Simulation summary

crystal & space group & system & method & remark & electron effective mass [m₀] \\
\hline
Sc2In2AlN5 & R3m & -1.5% uniaxial strain along [0001] & LAK & - & 0.53 \\
rhombohedral ordered YSc$_{0.5}$In$_{0.5}$N$_{2}$ & R3m & biaxial ε$_{∥}$ = -1.2%, (11$\bar{2}$0) plane & PBEsol & doubtful & 0.36 \\
WMoSe2Te2 & P-6m2 & +1.5% biaxial strain in the (0001) plane & PBE+D3(BJ) & - & 0.65 \\
cubic hafnia & - & - & PBE & - & 0.86 \\